DFT results

- a free-standing (0001) film of 8 cation layers cut from α (corundum, R-3c) Al2O3, indexed on a 4.8 × 4.8 × 13.0 Å cell, with 1 × (3 O replaced by 2 N) on each face per 20 Å² cell: r2SCAN+rVV10 (remark: not checked against measurements; it may have no barrier to the lower form; only metastable) interlayer spacing between cation layers 7 and 8 (numbered from the surface with the higher vacuum level) 1.621 angstrom
- freestanding (011)-oriented HfO2 thin film 8 cation layers thick, cut from the ferroelectric orthorhombic Pca2_1 phase, biaxially strained by +1.5%, positive and negative faces capped with OH⁻ and H⁺ respectively, 1 of each per 38 Å² cell, polar axis [001]: r2SCAN+rVV10 (remark: not checked against measurements) distance between cation planes 7 and 8, counting from the positively polarised side 1.556 angstrom
- a free-standing (100) film of 8 cation layers cut from tetragonal (P42/nmc) ZrO2, indexed on a 3.6 × 3.6 × 5.2 Å cell, with 1 NH3 taken up on each face per 37 Å² cell: r2SCAN+rVV10 (remark: not checked against measurements; it may have no barrier to the lower form; sensitive to the arrangement of H; only metastable) interlayer spacing between cation layers 7 and 8 (numbered from the surface with the higher vacuum level) 1.458 angstrom
- freestanding (011)-oriented Hf0.5Zr0.5O2 thin film 8 cation layers thick, cut from the ferroelectric orthorhombic Pca2_1 phase, polar along c, Hf and Zr ordered in alternate layers, positive face with 2 adsorbed H2O minus 1 H⁺, negative face with 2 adsorbed H2O plus 1 H⁺, all per 37 Å²: r2SCAN+rVV10 (remark: not checked against measurements) distance between cation planes 7 and 8, counting from the positively polarised side 1.702 angstrom